Computed values

PBEsol (partly with r2SCAN force constants) + T-matrix and Boltzmann transport run on wurtzite GaN, gallium-site antimony, charge +2, no free-carrier scattering, 1e20 defects/cm³ (remark: the same calculation in r2SCAN missed its lab check on dopants that give free carriers; the defect's scattering is probably a little low) finished: mean phonon-defect scattering rate τ⁻¹ at 1 THz from the force-constant perturbation VK alone = 0.011 ns⁻¹, mean phonon-defect scattering rate τ⁻¹ at 1.5 THz from the force-constant perturbation VK alone = 0.065 ns⁻¹, mean phonon-defect scattering rate τ⁻¹ at 2 THz from the force-constant perturbation VK alone = 0.24 ns⁻¹, mean phonon-defect scattering rate τ⁻¹ at 3 THz from the force-constant perturbation VK alone = 1.6 ns⁻¹, mean phonon-defect scattering rate τ⁻¹ at 4 THz from the force-constant perturbation VK alone = 13 ns⁻¹, mean phonon-defect scattering rate τ⁻¹ at 6 THz from the force-constant perturbation VK alone = 25 ns⁻¹